At the r2SCAN+rVV10 level, I41/amd Sn(100) on P63/mcm Y5Ge3(10-10), fit 2 shows a work of separation of 2.16 J/m², a shortest distance across of 3.12 Å and a contact potential of 1.12 eV.

At the r2SCAN+rVV10 with HSE06 band edges level, the NdSe (100) [Fm-3m]/ZnIn2Se4 (100) [I-4] contact (remark: this method failed a lab check: a barrier's change between two metals on one substrate; 4f levels left out) shows an electron barrier of -0.0308 eV and a hole barrier of 1.85 eV.

At the r2SCAN+rVV10 with HSE06 band edges level, the PtP2 (110) [Pa-3]/SrBiO3 (010) [P2_1/c] heterojunction shows a valence offset (film less substrate) of 0.118 eV and a conduction offset (film less substrate) of 0.785 eV.

At the a dielectric-dependent hybrid+SOC level, Ca0.5Pb0.5HfO3/SrZr0.75Hf0.25O3 on KTa0.25Nb0.75O3(001) (remark: this method failed a lab check: barrier for electrons) shows an electron barrier from the first layer into the second of 0.0988 eV.

At the r2SCAN+rVV10 level, In(101) on Li2SiO3(100) (lithium metasilicate structure) (remark: this method failed a lab check: a work of adhesion's change between two substrates) shows a work of separation of 0.350 J/m², a work of adhesion (at most twice the metal's surface energy) of 0.346 J/m² and a contact angle of 109 degrees.

At the HSE06+SOC level, In0.4375Ga0.5625As/In0.4375Al0.5625P on In0.375Al0.625As(001) shows an electron barrier from the first layer into the second of 0.505 eV, a hole barrier from the first layer into the second of 0.628 eV, a theoretical first layer's gap of 0.719 eV and a theoretical second layer's gap of 1.85 eV.

According to r2SCAN+rVV10 with HSE06 band edges, the WSi2 (001) [I4/mmm]/LaAlO3 (110) [Pm-3m] contact (remark: this method failed a lab check: a barrier's change between two metals on one substrate) has an electron barrier of 0.696 eV and a hole barrier of 4.17 eV.

At the r2SCAN+rVV10 with HSE06 band edges level, the Ti2GaC (10-10) [P6_3/mmc]/BN (110) [F-43m] contact (remark: this method failed a lab check: a barrier's change between two metals on one substrate) shows an electron barrier of 2.41 eV and a hole barrier of 3.39 eV.

At the r2SCAN+rVV10 with HSE06 band edges level, the Bi2TeO6 (110) [Cmce]/ZnCN2 (100) [I-42d] heterojunction shows a valence offset (film less substrate) of -0.872 eV and a conduction offset (film less substrate) of -2.83 eV.

At the r2SCAN+rVV10 level, LiGa (110) [Fd-3m]/Sr2B2O5 (001) [P2_1/c] (remark: this method failed a lab check: work of separation) shows a work of separation of 0.843 J/m².

According to DFT-r2SCAN, AlOF (Pnma) has a bulk modulus of 143 GPa.

According to r2SCAN+rVV10 with HSE06 band edges, the MgBe2N2 (10-11) [P-3m1]/MgO (100) [Fm-3m] heterojunction has a valence offset (film less substrate) of 2.67 eV and a conduction offset (film less substrate) of 1.41 eV.

According to r2SCAN+rVV10, CaPdF6 (01-12) [R-3]/Si2N2O (010) [Cmc2_1], lattice match 2 has a work of separation of 1.86 J/m², a shortest distance across of 1.58 Å and an interface dipole of 1.39 eV.

At the r2SCAN+rVV10 with HSE06 band edges level, the ZrTe (10-10) [P-6m2]/MgSiAs2 (101) [I-42d] contact (remark: this method failed a lab check: a barrier's change between two metals on one substrate) shows an electron barrier of 1.22 eV and a hole barrier of 0.540 eV.

According to r2SCAN+rVV10, MgTiO3 (01-12) [R-3]/GaP (110) [F-43m] has a work of separation of 0.577 J/m², a shortest distance across of 1.95 Å and an interface dipole of -1.00 eV.

According to r2SCAN+rVV10, Co2MnSi (211) [Fm-3m]/Co (10-10) [P6_3/mmc] has a work of separation of 5.40 J/m², a shortest distance across of 2.37 Å and a contact potential of -0.544 eV.

According to r2SCAN+rVV10, Ba2Nb5O9 (001) [P4/mmm]/PdTe (10-10) [P6_3/mmc] has a work of separation of 1.14 J/m², a shortest distance across of 3.15 Å and a contact potential of -3.16 eV.

At the r2SCAN+rVV10 level, LiZnN (100) [F-43m]/Gd2Ti2O7 (100) [Fd-3m] shows a work of separation of 2.13 J/m², a shortest distance across of 1.78 Å and an interface dipole of -0.0975 eV.

According to DFT-r2SCAN, the Ti3Mg–a-SiO2 interface (remark: a learned potential made the glass) has an effective work function of 3.38 eV, a work function of the parted electrode of 3.35 eV and a unrelaxed work of separation of 1.87 J/m².

According to DFT-r2SCAN, YCu2Ge2 (I4/mmm) (face: (0 0 1)) has a mean surface energy of the equilibrium shape of 1.13 J/m², a share of the equilibrium shape on its main form of face of 70 %, a flatness of the equilibrium shape of 1.37, an elongation of the equilibrium shape of 1, a sphericity of the equilibrium shape of 0.90 and a formation energy of a 5 nm particle of -0.395 eV per atom.

At the r2SCAN+rVV10 with HSE06 band edges level, Pt (111)/ZrO2 (−111) (baddeleyite type) shows an electron barrier of 2.26 eV.

At the r2SCAN+rVV10 level, K2SnCl6 (110) [Fm-3m]/CuInSe2 (110) [I-42d] shows a work of separation of 0.140 J/m², a shortest distance across of 2.83 Å and an interface dipole of -0.460 eV.

According to r2SCAN+rVV10 with HSE06 band edges, the Mg (10-11) [P6_3/mmc]/Ge3N4 (10-10) [P31c] contact (remark: this method failed a lab check: a barrier's change between two metals on one substrate) has an electron barrier of 1.12 eV and a hole barrier of 2.70 eV.

According to DFT-r2SCAN, AlAs (001) with a Mo2C overlayer has an interface energy of 1.99 J/m².

At the r2SCAN+rVV10 level, GeS (100) [Pnma]/Tl2PtCl6 (100) [Fm-3m] shows a work of separation of 0.222 J/m², a shortest distance across of 3.11 Å and an interface dipole of -0.228 eV.

At the r2SCAN+rVV10 with HSE06 band edges level, the ZnF2 (100) [P4_2/mnm]/CdZnTe2 (112) [P-4m2] [zincblende (110)] heterojunction shows a valence offset (film less substrate) of -4.14 eV and a conduction offset (film less substrate) of 0.480 eV.

According to r2SCAN+rVV10, F-43m AlP(110) on Fd-3m Si(111), fit 3 has a shortest distance across of 2.29 Å.

According to DFT-r2SCAN, Ga2AsP (001) with a HfSi2 overlayer has an interface energy of -0.253 J/m².

According to r2SCAN+rVV10 with HSE06 band edges, single-layer HfS2/In (001) (remark: this method failed a lab check: a barrier's change between two contacts, against spectra) has an electron barrier of 0.273 eV and a hole barrier of 1.78 eV.

At the r2SCAN+rVV10 level, MoSSe/InSe bilayer shows a binding energy of 14.3 meV/Å², a spacing of 3.53 Å and an interface dipole of -0.0177 eV.

At the r2SCAN+rVV10 with HSE06 band edges level, the Pt (100) [Fm-3m]/Sr2Sn (001) [Pnma] contact (remark: this method failed a lab check: a barrier's change between two metals on one substrate) shows an electron barrier of 0.582 eV and a hole barrier of -0.0545 eV.

At the r2SCAN+rVV10 level, YP (100) [Fm-3m]/La2SiO5 (10-1) [P2_1/c] shows a shortest distance across of 2.24 Å and an interface dipole of 0.682 eV.